Computed values

HSE06 predicts that a Zr dopant on a Lu site (Zr_Lu) in Ba3Lu4O9 (barium lutetium oxide) (R3) (crystallographic site 3a located at 0, 0, 0.3) (remark: further charges may be stable) has a donor level (+/0) above Ev of 4.52 eV and a donor level (+/0) below Ec of 0.57 eV.

r²SCAN with HSE06 band edges predicts that an In dopant on a Cd site (In_Cd) in Cu2CdSnS4 (copper cadmium tin sulfide) (Pmn2_1) has a donor level (+/0) above Ev of 1.12 eV and a donor level (+/0) below Ec of 0.01 eV.

r²SCAN+rVV10 with HSE06 band edges predicts that Al on Mg's site in alpha-Mg3Bi2 (P-3m1) (site 2d at 1/3 2/3 0.37) has a donor level (+/0) above Ev of 0.24 eV and a donor level (+/0) below Ec of 0.00 eV.

HSE06 gives a Cr dopant on a Ge site (Cr_Ge) in δ-germanium disulfide (I4_1/acd) a donor level (+/0) above Ev of 0.16 eV, a donor level (+/0) below Ec of 3.20 eV, an acceptor level (0/-) above Ev of 1.75 eV, an acceptor level (0/-) below Ec of 1.61 eV, a double acceptor level (-/2-) above Ev of 3.17 eV and a double acceptor level (-/2-) below Ec of 0.18 eV.

DD-RSH-CAM gives an O vacancy (V_O) in CsBaB3O6 (P321) (on the 6g position, fractional coordinates 0.09, 0.5, 0.7) (remark: further charges may be stable) a transition level (2+/0) above Ev of 4.76 eV and a transition level (2+/0) below Ec of 3.45 eV.

r²SCAN with HSE06 band edges gives a Co dopant on an In site (Co_In) in orthorhombic perovskite lanthanum indate an acceptor level (0/-) above Ev of 2.19 eV and an acceptor level (0/-) below Ec of 2.11 eV.

HSE06 gives a Ti dopant on a Ta site (Ti_Ta) in orthorhombic tantalum(V) nitride (Wyckoff 4c, x = 0, y = 0.2, z = 0.25) a transition level (3+/-) above Ev of 0.99 eV and a transition level (3+/-) below Ec of 1.25 eV.

HSE06 predicts that a C dopant on an O site (C_O) in ZnGa3ON3 (P1) (crystallographic site 1a located at 0.16, 0.83, 0.45) (remark: further charges may be stable) has an acceptor level (0/-) above Ev of 0.71 eV, an acceptor level (0/-) below Ec of 1.90 eV, a double acceptor level (-/2-) above Ev of 1.99 eV and a double acceptor level (-/2-) below Ec of 0.62 eV.

HSE06 predicts that a S–vacancy defect pair (S_N–V_Ga) in wurtzite gallium nitride (remark: S_N–v_Ga can rearrange into a lower defect) has a donor level (+/0) above Ev of 1.12 eV, a donor level (+/0) below Ec of 2.07 eV, an acceptor level (0/-) above Ev of 1.51 eV, an acceptor level (0/-) below Ec of 1.69 eV, a double acceptor level (-/2-) above Ev of 1.89 eV and a double acceptor level (-/2-) below Ec of 1.31 eV.

r²SCAN with HSE06 band edges predicts that Si on Ga's site in CdGa4As4Se (R3m) (site 3a at 0 0 0.4) has a donor level (+/0) above Ev of 1.11 eV and a donor level (+/0) below Ec of 0.00 eV.

HSE06 predicts that an interstitial H atom (H_i) in chalcopyrite GaAlP2 has a transition level (+/-) above Ev of 1.24 eV and a transition level (+/-) below Ec of 1.04 eV.

r²SCAN+rVV10 with HSE06 band edges gives an O vacancy (Vac_O) in V2O5 (vanadium pentoxide) (Cmcm) (8f site at (0, 0.25, 0.57)) (remark: further charges may be stable; From another starting structure this defect rearranged the whole cell, so a lower form exists, its energies are upper limits, and its levels may be wrong) a double donor level (2+/+) above Ev of 2.77 eV and a double donor level (2+/+) below Ec of 0.93 eV.

HSE06 gives interstitial H in AgPtO2 (P2/m) a donor level (+/0) above Ev of 1.61 eV, a donor level (+/0) below Ec of 0.04 eV, an acceptor level (0/-) above Ev of 1.61 eV and an acceptor level (0/-) below Ec of 0.04 eV.

r²SCAN+rVV10 with HSE06 band edges predicts that a Fe dopant on a Li site (Fe_Li) in LiBaAs (lithium barium arsenide) (P-6m2) has a donor level (+/0) above Ev of 1.01 eV and a donor level (+/0) below Ec of 0.21 eV.

DD-RSH-CAM predicts that interstitial H in Ba2Ga6O11 (Pnnm) has a transition level (+/-) above Ev of 4.95 eV and a transition level (+/-) below Ec of 1.33 eV.

r²SCAN with HSE06 band edges predicts that a C dopant on a P site (C_P) in BeP2 (beryllium diphosphide) (C2/c) (8f site at (0.17, 0.06, 0.92)) has an acceptor level (0/-) above Ev of 0.22 eV and an acceptor level (0/-) below Ec of 1.33 eV.

HSE06 gives interstitial S (S_i) in vysotskite (palladium sulfide) (P4_2/m) a double donor level (2+/+) above Ev of 0.79 eV, a double donor level (2+/+) below Ec of 0.07 eV, a donor level (+/0) above Ev of 0.83 eV and a donor level (+/0) below Ec of 0.02 eV.

HSE06 gives Na vacancy in Na3SbO3 (I-43m) (remark: further charges may be stable) an acceptor level (0/-) above Ev of 0.73 eV and an acceptor level (0/-) below Ec of 3.35 eV.

HSE06 gives a Cl dopant on an O site (Cl_O) in Na2HgO2 (sodium mercury oxide) (I4/mmm) a donor level (+/0) above Ev of 2.01 eV, a donor level (+/0) below Ec of 0.95 eV, an acceptor level (0/-) above Ev of 2.49 eV and an acceptor level (0/-) below Ec of 0.47 eV.

r²SCAN with HSE06 band edges gives interstitial Cu in C (Fd-3m) a donor level (+/0) above Ev of 3.31 eV, a donor level (+/0) below Ec of 1.99 eV, an acceptor level (0/-) above Ev of 4.66 eV and an acceptor level (0/-) below Ec of 0.64 eV.

r²SCAN with HSE06 band edges predicts that a C dopant on a N site (C_N) in Mg2ZnN2 (magnesium zinc nitride) (I4/mmm) has a triple donor level (3+/2+) above Ev of 0.31 eV, a triple donor level (3+/2+) below Ec of 1.02 eV, an acceptor level (0/-) above Ev of 1.12 eV and an acceptor level (0/-) below Ec of 0.21 eV.

DD-RSH-CAM gives an O vacancy (V_O) in celestine (strontium sulfate) (8d site (0.08, 0.02, 0.81)) (remark: further charges may be stable) a double donor level (2+/+) above Ev of 4.23 eV, a double donor level (2+/+) below Ec of 6.44 eV, a donor level (+/0) above Ev of 4.34 eV and a donor level (+/0) below Ec of 6.33 eV.

HSE06 gives Al on Zn's site next to a vacancy of Ga in InGaZnO4 (P2/m) (an ordered alloy) (remark: the host may rearrange around Al_Zn–v_Ga(+1); Al_Zn–v_Ga(-2) can rearrange into a lower defect; Al_Zn–v_Ga can rearrange into a lower defect) a transition level (+/2-) above Ev of 1.42 eV and a transition level (+/2-) below Ec of 1.57 eV.

r²SCAN with HSE06 band edges gives a Si dopant on an Al site (Si_Al) in GaAl3N4 (gallium aluminum nitride) (P-43m) a donor level (+/0) above Ev of 4.53 eV and a donor level (+/0) below Ec of 0.10 eV.